Simulation summary

| Crystal | Symmetry | Case | Functional | Remark | Result |
|---|---|---|---|---|---|
| reaction SiH3SiHSiH3* → SiH3SiH* + SiH3* on Ni-terminated δ-Ni2Si(100) (axes b < a < c) | - | - | optB88-vdW//rev-vdW-DF2 | not checked against measurements; a bond is so stretched that an adsorbate may be little more than its pieces | reaction energy with each species adsorbed separately -0.21 eV |
| CO adsorbed on Co-precovered (2.7 nm⁻²) Si-terminated CoSi2(111) | - | 1.12 nm² cell | RPBE//rev-vdW-DF2 | the same calculation in rev-vdW-DF2 missed its lab check on clean surfaces; the program warned about an electronic state | ΔE_ads (negative for stable adsorption) -1.72 eV; ΔE_ads relative to the clean surface (positive = weaker adsorption) -0.56 eV |
| C replacing B next to a vacant N site in a free-standing h-BN monolayer | - | - | r²SCAN+rVV10+SOC | the conduction band edge is a weakly bound state; such values missed their lab check | charge-state transition level (2+/+) under the CBM 6.36 eV; donor ionization energy (+/0) 3.98 eV; charge-state transition level (0/−) under the CBM 0.60 eV |
| loss of neutral CF3 on electron ionization of gas-phase Sn(CF3) to leave Sn⁺ and 2 free electrons | - | - | CCSD(T)//ωB97X-D3(BJ) | not checked against measurements | thermodynamic energy threshold E_thr at 0 K 9.43 eV |
| pristine Cu2O(111) | - | ordered monolayer of the thiol C8H18S (R-SH → RS* + H*, R = octyl, H* on a surface anion) | optB88-vdW on rev-vdW-DF2 geometries | this kind of calculation missed its lab check; a non-stoichiometric surface may be more stable; at one density or more, the molecules pull a cation off the surface, and may etch it; at one density or more, includes a rearrangement of the surface | packing density with the lower energy per molecule (3.23 vs. 4.84) 3.23 molecules/nm² |
| one O2 molecule on free-standing monolayer 1H-WSe2 with two Se vacancies, one in each face and as close as they can be | - | in its physisorption well | rev-vdW-DF2 on r²SCAN+rVV10 geometries | the molecule can also react with the sheet | net magnetic moment 2 μB |
| α-quartz SiO2(10-10) with 7.6 vicinal silanols per nm² | - | surface O atom (bonded to Si, and to Hf of the adsorbate; 0.5 Å below the adsorbate-free surface's top heavy atom) beside the adsorbed product of the step O-H* + HfCl4 → O-HfCl3* + HCl, coverage 0.76 per nm² | r²SCAN ΔSCF on r²SCAN+rVV10 geometries | its lab check passed, but had no case like this; the product may have lower forms | oxygen 1s ionisation energy referred to the adsorbate-free surface's vacuum level after calibration against a single measured line 536.90 eV; O 1s binding energy shift relative to the substrate peak -1.21 eV; initial-state contribution to the O 1s core-level shift relative to the substrate peak -0.63 eV; O 1s XPS shift due to final-state effects, measured from the substrate's own peak -0.58 eV |
| bare Si(001) slab with the (2×1) reconstruction | - | band of the Si-Si stretch of SiH2 bonded to two Si (mixed with the motion of the slab's own bonds; the higher in wavenumber of 2 such; one mode per cell) at the reacting site after the step SiH2(g) → SiH2* (at the two atoms of one dimer (bare Si and bare Si)), 2.4 nm² cell | PBEsol | not checked against measurements; the product may have lower forms; rough, from few k-points | infrared intensity per cell, sum of the two in-plane polarizations 3.7 km/mol |
| MFM capacitor at V = 0 (film: Pca21 HfO2 (111), both electrodes: Ru (0001)) | - | 6 cation planes thick, hcp Ru strained to fit the film, abrupt single-domain model, polarization counted from cubic fluorite | r²SCAN+rVV10 | not checked against measurements | second in-plane principal strain ε2 of the electrode lattice-matched to the film (tension positive) -0.5 %; max. principal electrode strain for lattice matching to the film (tensile > 0) 2.1 % |
| GaAs | F-43m | perfect screw dislocation, Burgers vector 1/2⟨110⟩, line along ⟨110⟩, core structure: glide set, reconstructed with a double period, dipole array with cores 20 Å apart | dielectric-dependent r²SCAN hybrid on r²SCAN geometries | the same calculation in HSE06 missed its lab check | energy of the highest occupied state above the bulk valence band maximum, for a bulk band gap of 1.37 eV 0.15 eV; lowest unoccupied state above the bulk valence band maximum, for a bulk band gap of 1.37 eV 1.17 eV |
| gas-phase dissociative electron attachment e⁻ + Te(OMe)2 → Te(OMe) + OCH3⁻ | - | - | r²SCAN-D4//ωB97X-D3(BJ) | not checked against measurements | thermodynamic energy threshold E_thr at 0 K 0.78 eV |
| ZnInGaO4 | R3m | Sc incorporated on the In sublattice, ordered model, neutral | r2SCAN | - | Sc off-centering distance d_off 0.02 Å |
| the gas-phase reaction W(NtBu)2Br2 → W(NtBu)2Br + Br | - | - | PBE0-D3(BJ) | - | DH_298 (bond dissociation enthalpy) 381.5 kJ mol⁻¹; reaction entropy at 298 K and 1 bar 160 J/(mol K) |
| hydroxylated monoclinic HfO2(-111) (2.3 terminal OH and 2.3 bridging OH per nm²) with adsorbed AlCl3 | - | coverage 0.76 per nm², intact | rev-vdW-DF2//r²SCAN+rVV10 | not checked against measurements | E_ads (vs. ½ Al2Cl6) -2.32 eV |
| amorphous In-Ga-Zn oxide (In:Ga:Zn = 10:1:1) | - | O atom (bonded to 3 In and 1 Zn; 2.82 Å from the defect) at an O vacancy holding one H (charge +1; as H on metal; the missing O was bonded to 3 In; nearest metals In at 2.1 Å, In at 2.3 Å, In at 2.4 Å, In at 2.9 Å and Zn at 3.2 Å) | HSE06 on r²SCAN geometries | such values missed their lab check; a learned potential made the glass | ¹⁷O QCC (C_Q) -2.14 MHz |
| pre-reactive complex for the protonolysis reaction MoOCl4 + HCOOH → MoO(HCOO)Cl3 + HCl in the gas phase | - | singlet | ωB97X-D3(BJ) | - | hydrogen–chlorine distance for the bond that the reaction forms 2.14 Å; MBO of the H–Cl bond that forms in the reaction 0.12 |